the gas-phase reaction SnCl3(OiPr) → SnCl3(OH) + propene was studied in CCSD(T)//PBE0-D3(BJ) (remark: not checked against measurements), where its activation enthalpy at 298 K (one step) equals 233.1 kJ/mol.